{"formula": "rhombohedral Cu₄GaGe₃", "sg": "R3", "xc": "DFT-r2SCAN", "density of states within about 0.2 eV of the Fermi energy [states/eV per atom]": 0.305}
{"formula": "rhombohedral Ga₃Al₂PSb₄", "sg": "R3m", "xc": "DFT-r2SCAN", "volume per atom [Å^3/atom]": 27}
{"formula": "tetragonal MgScTi₄Ni₆", "sg": "I4/mmm", "case": "-2.4% axial strain in the [110] direction", "xc": "revTPSS", "density of states within about 0.4 eV of the Fermi energy [states/eV per atom]": 1.023}
{"formula": "rhombohedral CdSnCl₆", "sg": "R3̄", "xc": "DFT-HSE06", "elastic stiffness c33 [GPa]": 52.73, "elastic stiffness c44 [GPa]": 16.07, "Hill-averaged Poisson ratio": 0.253, "longitudinal wave speed cL in a polycrystal [km s⁻¹]": 3.377, "transverse sound velocity vt of the polycrystalline aggregate [km s⁻¹]": 1.941, "θD from the mean sound velocity [K]": 217.8}
{"formula": "trigonal Ti₂SnPtS₈", "sg": "P3m1", "case": "(0001) in-plane biaxial strain of -0.8%", "xc": "GFN1-xTB (tight binding)", "remark": "doubtful: it relaxed to a cell whose proportions differ from the given one's by over 8%", "strain energy per atom [meV/atom]": 0.805, "mean biaxial stress (tension positive) [GPa]": -0.962}
{"formula": "monoclinic Sc₅GaN₆", "sg": "C2/m", "xc": "DFT-HSE06", "computed minimum direct band gap [eV]": 2.446, "direction-averaged hole mass mh (harmonic mean) [m_e]": 0.397}
{"formula": "wolframite-type GaTaO₄", "xc": "DFT-PBEsol", "E_onset (α = 10 μm⁻¹) [eV]": 4.093, "R(589 nm) [%]": 17.08, "RI at 589 nm": 2.409, "extinction coefficient κ (λ = 589 nm)": 0.000, "RI at 193 nm": 2.022, "extinction coefficient κ (λ = 193 nm)": 1.359}
{"formula": "trigonal In₃As₂Sb", "sg": "P3̄m1", "case": "-1.2% axial strain in the [0001] direction", "xc": "DFT-PBEsol", "density of states within about 0.2 eV of the Fermi energy [states/eV per atom]": 0.475, "strain energy per atom [meV/atom]": 0.484, "uniaxial stress σ (positive in tension) [GPa]": -0.562}
{"formula": "hexagonal La₂O₂S", "case": "(0001) in-plane biaxial strain of +4.5%", "xc": "DFT-r2SCAN", "computed E_gap [eV]": 3.5}
{"formula": "Zr2MnIn", "sg": "P4/mmm", "xc": "DFT-PBEsol", "remark": "without LO-TO splitting", "top zone-centre optical mode [cm^-1]": 215}
{"formula": "tetragonal SrMgAg₅", "sg": "I4̄m2", "case": "(001) in-plane biaxial strain of -0.5%", "xc": "PET-MAD-S 1.6 (machine-learned potential)", "volume per atom [Å^3/atom]": 21}
{"formula": "tetragonal Fe₂Co₅Ni", "sg": "I4/mmm", "xc": "PET-OMat-S (machine-learned potential)", "bulk modulus K [GPa]": 177}
{"formula": "tetragonal Cu₂HgSiS₄", "sg": "I4̄2m", "xc": "DFT-PBEsol", "bulk modulus K [GPa]": 85}
{"formula": "rhombohedral Y₂ScInO₆", "sg": "R3̄", "xc": "SevenNet-l3i5+D3(BJ) (machine-learned potential)", "volume per atom [Å^3/atom]": 14}
{"formula": "SiC", "sg": "P3m1", "case": "-2% biaxial strain in the (11-20) plane", "xc": "DFT-PBEsol", "direction-averaged hole mass mh (harmonic mean) [m_e]": 0.568, "strain energy per atom [meV/atom]": 14.65, "mean biaxial stress (tension positive) [GPa]": -11.62, "measured": "unstrained SiC (6H, P63mc): hole mass = 1 m_e"}
{"formula": "rhombohedral Fe₅Al₂", "sg": "R3̄m", "xc": "EAM (force field)", "lowest optical phonon frequency at Γ (imaginary shown as negative) [cm^-1]": 155.9}